Simulation summary

| Compound | Functional | Remark | Result |
|---|---|---|---|
| the reaction NH3* + F* → NH2* + HF* on Mo(110) | harmonic transition-state theory on optB88-vdW//rev-vdW-DF2 | the same calculation in rev-vdW-DF2 missed its lab check on barriers | log10 of the forward rate coefficient in s⁻¹ per surface site at 200 °C, for unit coverages of the reactants 2.1; log10 of the forward rate coefficient in s⁻¹ per surface site at 300 °C, for unit coverages of the reactants 3.9; log10 of the forward rate coefficient in s⁻¹ per surface site at 400 °C, for unit coverages of the reactants 5.1; log10 of the reverse rate constant in s⁻¹ at 300 °C, per site at unit coverages 10.8 |
| surface reaction CCHCHCHCC_ads → CCHCHCHC_ads + C_ads over Ru(0001) | harmonic transition-state theory on optB88-vdW//rev-vdW-DF2 | the same calculation in rev-vdW-DF2 missed its lab check on barriers | log10 k_fwd (s⁻¹) at 200 °C 4.9; log10 k_fwd (s⁻¹) at 300 °C 6.4; log10 k_fwd (s⁻¹) at 400 °C 7.4; log10 of the reverse rate constant in s⁻¹ at 300 °C, per site at unit coverages 0.1 |